Simulation summary

Task: estimate the HSE06 hybrid DFT result for V<sub>2</sub>HfO<sub>6</sub> (Pbcn) (temperature: 300) (remark: without scattering by spins).
Answer: lattice thermal conductivity in its best direction at 300 K by the Boltzmann equation in HSE06 3.58 W/(m K), mean lattice thermal conductivity with one isotope of each element at 300 K by the Boltzmann equation in HSE06 3.16 W/(m K), lattice thermal conductivity along a at 300 K by the Boltzmann equation in HSE06 2.84 W/(m K), lattice thermal conductivity along b at 300 K by the Boltzmann equation in HSE06 2.99 W/(m K) and lattice thermal conductivity along c at 300 K by the Boltzmann equation in HSE06 3.58 W/(m K)

Task: estimate the HSE06 hybrid DFT result for CaTeO<sub>3</sub> (P2<sub>1</sub>) (temperature: 300).
Answer: lattice thermal conductivity in its best direction at 300 K by the Boltzmann equation in HSE06 1.13 W/(m K), mean lattice thermal conductivity with one isotope of each element at 300 K by the Boltzmann equation in HSE06 0.95 W/(m K), share of the heat-carrying phonons' scattering that is by four-phonon collisions at 300 K by the Boltzmann equation in HSE06 14.4 %, free path beyond which half of the heat is carried at 300 K by the Boltzmann equation in HSE06 19.6 nm, lattice thermal conductivity along a at 300 K by the Boltzmann equation in HSE06 0.65 W/(m K) and lattice thermal conductivity along b at 300 K by the Boltzmann equation in HSE06 1.10 W/(m K)

Q: What does HSE06 hybrid DFT give for AlCdSbS (R3m)?
A: The lattice thermal conductivity in its best direction at 300 K by the Boltzmann equation in HSE06 is 10.40 W/(m K).

Task: estimate the HSE06 hybrid DFT result for CdMg<sub>4</sub>Se<sub>5</sub> (P3m1) (temperature: 300).
Answer: lattice thermal conductivity in its best direction at 300 K by the Boltzmann equation in HSE06 11.12 W/(m K), mean lattice thermal conductivity with one isotope of each element at 300 K by the Boltzmann equation in HSE06 9.51 W/(m K), share of the heat-carrying phonons' scattering that is by four-phonon collisions at 300 K by the Boltzmann equation in HSE06 15.3 %, free path beyond which half of the heat is carried at 300 K by the Boltzmann equation in HSE06 59.4 nm, lattice thermal conductivity along a at 300 K by the Boltzmann equation in HSE06 11.12 W/(m K) and lattice thermal conductivity along b at 300 K by the Boltzmann equation in HSE06 11.12 W/(m K)

Q: What does HSE06 hybrid DFT give for ZnHgSeS (R3m) (temperature: 300)?
A: The lattice thermal conductivity in its best direction at 300 K by the Boltzmann equation in HSE06 is 3.66 W/(m K), the mean lattice thermal conductivity with one isotope of each element at 300 K by the Boltzmann equation in HSE06 is 3.43 W/(m K), the share of the heat-carrying phonons' scattering that is by four-phonon collisions at 300 K by the Boltzmann equation in HSE06 is 28.0 %, the free path beyond which half of the heat is carried at 300 K by the Boltzmann equation in HSE06 is 39.3 nm, the lattice thermal conductivity along a at 300 K by the Boltzmann equation in HSE06 is 3.66 W/(m K) and the lattice thermal conductivity along b at 300 K by the Boltzmann equation in HSE06 is 3.66 W/(m K).

Task: estimate the HSE06 hybrid DFT result for NbO<sub>5</sub>As (P4/n).
Answer: lattice thermal conductivity in its best direction at 300 K by the Boltzmann equation in HSE06 9.80 W/(m K)

Q: What does HSE06 hybrid DFT give for α-W<sub>2</sub>La<sub>2</sub>O<sub>9</sub>?
A: The lattice thermal conductivity in its best direction at 300 K by the Boltzmann equation in HSE06 is 2.51 W/(m K).

Task: estimate the HSE06 hybrid DFT result for Hf<sub>5</sub>K<sub>4</sub>O<sub>12</sub> (P-3m1).
Answer: lattice thermal conductivity in its best direction at 300 K by the Boltzmann equation in HSE06 5.04 W/(m K)

Q: What does HSE06 hybrid DFT give for TiAl<sub>4</sub>O<sub>8</sub> (C2/m)?
A: The lattice thermal conductivity in its best direction at 300 K by the Boltzmann equation in HSE06 is 30.80 W/(m K) and the rise in the lattice thermal conductivity in HSE06 at 300 K with one isotope of each element is 0.48 %.

Q: What does HSE06+D3 give for MoTeS (P-3m1) (temperature: 300)?
A: The lattice thermal conductivity in its best direction at 300 K by the Boltzmann equation in HSE06 is 47.06 W/(m K), the mean lattice thermal conductivity with one isotope of each element at 300 K by the Boltzmann equation in HSE06 is 37.01 W/(m K), the share of the heat-carrying phonons' scattering that is by four-phonon collisions at 300 K by the Boltzmann equation in HSE06 is 2.0 %, the free path beyond which half of the heat is carried at 300 K by the Boltzmann equation in HSE06 is 127.5 nm, the lattice thermal conductivity along a at 300 K by the Boltzmann equation in HSE06 is 47.06 W/(m K) and the lattice thermal conductivity along b at 300 K by the Boltzmann equation in HSE06 is 47.06 W/(m K).

Task: estimate the HSE06 hybrid DFT result for CuAl3Sb2Te2 (P-4m2).
Answer: lattice thermal conductivity in its best direction at 300 K by the Boltzmann equation in HSE06 16.20 W/(m K)

Q: What does HSE06 hybrid DFT give for Th2N2Se (P-3m1) (temperature: 300)?
A: The lattice thermal conductivity in its best direction at 300 K by the Boltzmann equation in HSE06 is 19.83 W/(m K), the mean lattice thermal conductivity with one isotope of each element at 300 K by the Boltzmann equation in HSE06 is 16.24 W/(m K), the share of the heat-carrying phonons' scattering that is by four-phonon collisions at 300 K by the Boltzmann equation in HSE06 is 6.0 %, the free path beyond which half of the heat is carried at 300 K by the Boltzmann equation in HSE06 is 60.3 nm, the lattice thermal conductivity along a at 300 K by the Boltzmann equation in HSE06 is 19.83 W/(m K) and the lattice thermal conductivity along b at 300 K by the Boltzmann equation in HSE06 is 19.83 W/(m K).

Task: estimate the HSE06 hybrid DFT result for PdV2O6 (P-1) (temperature: 300).
Answer: lattice thermal conductivity in its best direction at 300 K by the Boltzmann equation in HSE06 6.32 W/(m K), mean lattice thermal conductivity with one isotope of each element at 300 K by the Boltzmann equation in HSE06 5.34 W/(m K), share of the heat-carrying phonons' scattering that is by four-phonon collisions at 300 K by the Boltzmann equation in HSE06 18.0 %, free path beyond which half of the heat is carried at 300 K by the Boltzmann equation in HSE06 9.7 nm, lattice thermal conductivity along a at 300 K by the Boltzmann equation in HSE06 4.71 W/(m K) and lattice thermal conductivity along b at 300 K by the Boltzmann equation in HSE06 5.10 W/(m K)

Q: What does HSE06 hybrid DFT give for CdMg<sub>4</sub>S<sub>5</sub> (R3m)?
A: The lattice thermal conductivity in its best direction at 300 K by the Boltzmann equation in HSE06 is 19.33 W/(m K).

Q: What does HSE06 hybrid DFT give for SnCdNa<sub>2</sub>S<sub>4</sub> (I-4)?
A: The lattice thermal conductivity in its best direction at 300 K by the Boltzmann equation in HSE06 is 2.52 W/(m K) and the rise in the lattice thermal conductivity in HSE06 at 300 K with one isotope of each element is 0.53 %.

Task: estimate the HSE06 hybrid DFT result for FeAs4 (C2/m) (temperature: 300).
Answer: lattice thermal conductivity in its best direction at 300 K by the Boltzmann equation in HSE06 37.52 W/(m K), mean lattice thermal conductivity with one isotope of each element at 300 K by the Boltzmann equation in HSE06 30.97 W/(m K), share of the heat-carrying phonons' scattering that is by four-phonon collisions at 300 K by the Boltzmann equation in HSE06 3.5 %, free path beyond which half of the heat is carried at 300 K by the Boltzmann equation in HSE06 87.6 nm, lattice thermal conductivity along a at 300 K by the Boltzmann equation in HSE06 31.36 W/(m K) and lattice thermal conductivity along b at 300 K by the Boltzmann equation in HSE06 37.52 W/(m K)

Task: estimate the HSE06 hybrid DFT result for MgO (F-43m).
Answer: lattice thermal conductivity in its best direction at 300 K by the Boltzmann equation in HSE06 122.92 W/(m K)

Task: estimate the HSE06 hybrid DFT result for MgNi2F6 (P-31m) (temperature: 300) (remark: without scattering by spins).
Answer: lattice thermal conductivity in its best direction at 300 K by the Boltzmann equation in HSE06 10.14 W/(m K), mean lattice thermal conductivity with one isotope of each element at 300 K by the Boltzmann equation in HSE06 9.54 W/(m K), lattice thermal conductivity along a at 300 K by the Boltzmann equation in HSE06 10.14 W/(m K), lattice thermal conductivity along b at 300 K by the Boltzmann equation in HSE06 10.14 W/(m K) and lattice thermal conductivity along c at 300 K by the Boltzmann equation in HSE06 7.92 W/(m K)

Q: What does HSE06 hybrid DFT give for Mg4HgS5 (Cmc21) (temperature: 300)?
A: The lattice thermal conductivity in its best direction at 300 K by the Boltzmann equation in HSE06 is 6.19 W/(m K), the mean lattice thermal conductivity with one isotope of each element at 300 K by the Boltzmann equation in HSE06 is 4.42 W/(m K), the share of the heat-carrying phonons' scattering that is by four-phonon collisions at 300 K by the Boltzmann equation in HSE06 is 14.3 %, the free path beyond which half of the heat is carried at 300 K by the Boltzmann equation in HSE06 is 17.9 nm, the lattice thermal conductivity along a at 300 K by the Boltzmann equation in HSE06 is 2.85 W/(m K) and the lattice thermal conductivity along b at 300 K by the Boltzmann equation in HSE06 is 3.89 W/(m K).

Task: estimate the HSE06 hybrid DFT result for MoSc<sub>2</sub>O<sub>6</sub> (P4<sub>2</sub>/mnm).
Answer: lattice thermal conductivity in its best direction at 300 K by the Boltzmann equation in HSE06 5.09 W/(m K)

Q: What does HSE06 hybrid DFT give for thortveitite (Sc<sub>2</sub>Si<sub>2</sub>O<sub>7</sub>)?
A: The lattice thermal conductivity in its best direction at 300 K by the Boltzmann equation in HSE06 is 11.53 W/(m K).

Task: estimate the HSE06 hybrid DFT result for InAlP2 (P-4m2).
Answer: lattice thermal conductivity in its best direction at 300 K by the Boltzmann equation in HSE06 44.04 W/(m K)

Q: What does HSE06 hybrid DFT give for Cu3VTe2Se2 (Cmm2) (temperature: 300)?
A: The lattice thermal conductivity in its best direction at 300 K by the Boltzmann equation in HSE06 is 4.62 W/(m K), the mean lattice thermal conductivity with one isotope of each element at 300 K by the Boltzmann equation in HSE06 is 4.57 W/(m K), the share of the heat-carrying phonons' scattering that is by four-phonon collisions at 300 K by the Boltzmann equation in HSE06 is 11.4 %, the free path beyond which half of the heat is carried at 300 K by the Boltzmann equation in HSE06 is 75.2 nm, the lattice thermal conductivity along a at 300 K by the Boltzmann equation in HSE06 is 4.62 W/(m K) and the lattice thermal conductivity along b at 300 K by the Boltzmann equation in HSE06 is 4.56 W/(m K).

Q: What does HSE06 hybrid DFT give for CsYZnTe3 (Cmcm)?
A: The lattice thermal conductivity in its best direction at 300 K by the Boltzmann equation in HSE06 is 1.36 W/(m K).

Task: estimate the HSE06 hybrid DFT result for CuZn3InS5 (P1).
Answer: lattice thermal conductivity in its best direction at 300 K by the Boltzmann equation in HSE06 12.60 W/(m K)

Task: estimate the HSE06 hybrid DFT result for Ti<sub>3</sub>Ca<sub>2</sub>O<sub>8</sub> (C2/m) (temperature: 300).
Answer: lattice thermal conductivity in its best direction at 300 K by the Boltzmann equation in HSE06 3.64 W/(m K), mean lattice thermal conductivity with one isotope of each element at 300 K by the Boltzmann equation in HSE06 3.27 W/(m K), share of the heat-carrying phonons' scattering that is by four-phonon collisions at 300 K by the Boltzmann equation in HSE06 20.5 %, free path beyond which half of the heat is carried at 300 K by the Boltzmann equation in HSE06 20.4 nm, lattice thermal conductivity along a at 300 K by the Boltzmann equation in HSE06 3.03 W/(m K) and lattice thermal conductivity along b at 300 K by the Boltzmann equation in HSE06 3.23 W/(m K)

Task: estimate the HSE06 hybrid DFT result for Mn<sub>3</sub>Ca<sub>2</sub>O<sub>8</sub> (C2/m) (temperature: 300) (remark: without scattering by spins).
Answer: lattice thermal conductivity in its best direction at 300 K by the Boltzmann equation in HSE06 20.51 W/(m K), mean lattice thermal conductivity with one isotope of each element at 300 K by the Boltzmann equation in HSE06 16.62 W/(m K), lattice thermal conductivity along a at 300 K by the Boltzmann equation in HSE06 12.35 W/(m K), lattice thermal conductivity along b at 300 K by the Boltzmann equation in HSE06 17.20 W/(m K) and lattice thermal conductivity along c at 300 K by the Boltzmann equation in HSE06 20.44 W/(m K)

Q: What does HSE06 hybrid DFT give for calcium ferrite-type Al<sub>2</sub>CaO<sub>4</sub> (Pnma)?
A: The lattice thermal conductivity in its best direction at 300 K by the Boltzmann equation in HSE06 is 21.48 W/(m K).

Task: estimate the HSE06 hybrid DFT result for β-VNaO<sub>3</sub> (temperature: 300).
Answer: lattice thermal conductivity in its best direction at 300 K by the Boltzmann equation in HSE06 3.15 W/(m K), mean lattice thermal conductivity with one isotope of each element at 300 K by the Boltzmann equation in HSE06 1.72 W/(m K), share of the heat-carrying phonons' scattering that is by four-phonon collisions at 300 K by the Boltzmann equation in HSE06 26.9 %, free path beyond which half of the heat is carried at 300 K by the Boltzmann equation in HSE06 2.1 nm, lattice thermal conductivity along a at 300 K by the Boltzmann equation in HSE06 1.19 W/(m K) and lattice thermal conductivity along b at 300 K by the Boltzmann equation in HSE06 3.15 W/(m K)

Task: estimate the HSE06 hybrid DFT result for wurtzite-stannite ZnCu<sub>2</sub>SiS<sub>4</sub> (temperature: 300).
Answer: lattice thermal conductivity in its best direction at 300 K by the Boltzmann equation in HSE06 6.87 W/(m K), mean lattice thermal conductivity with one isotope of each element at 300 K by the Boltzmann equation in HSE06 6.25 W/(m K), share of the heat-carrying phonons' scattering that is by four-phonon collisions at 300 K by the Boltzmann equation in HSE06 13.5 %, free path beyond which half of the heat is carried at 300 K by the Boltzmann equation in HSE06 166.7 nm, lattice thermal conductivity along a at 300 K by the Boltzmann equation in HSE06 6.53 W/(m K) and lattice thermal conductivity along b at 300 K by the Boltzmann equation in HSE06 5.24 W/(m K)

Task: estimate the HSE06 hybrid DFT result for Ca3GaN3 (P63/m).
Answer: lattice thermal conductivity in its best direction at 300 K by the Boltzmann equation in HSE06 8.42 W/(m K)

Q: What does HSE06 hybrid DFT give for AgIn₂AsTe₂ (I-4m2, No. 119) (temperature: 300)?
A: The lattice thermal conductivity in its best direction at 300 K by the Boltzmann equation in HSE06 is 3.17 W/(m K), the mean lattice thermal conductivity with one isotope of each element at 300 K by the Boltzmann equation in HSE06 is 2.70 W/(m K), the share of the heat-carrying phonons' scattering that is by four-phonon collisions at 300 K by the Boltzmann equation in HSE06 is 24.0 %, the free path beyond which half of the heat is carried at 300 K by the Boltzmann equation in HSE06 is 35.6 nm, the lattice thermal conductivity along a at 300 K by the Boltzmann equation in HSE06 is 3.17 W/(m K) and the lattice thermal conductivity along b at 300 K by the Boltzmann equation in HSE06 is 3.17 W/(m K).